Calculated properties

When an In atom (bonded to 5 O; 3.08 Å from the defect) at interstitial H (charge -1; as H on metal; nearest metals Zn at 1.8 Å, In at 1.9 Å, In at 2.8 Å, Ga at 2.8 Å and In at 3.1 Å) in reduced-density amorphous InGaZnO4 (ρ = 5.24 g cm⁻³) is calculated with LAK on r2SCAN geometries (remark: such values missed their lab check, which had only other elements; a learned potential made the glass; usually not the lowest form at this charge), the ¹¹⁵In NQCC (C_Q) is -227 MHz.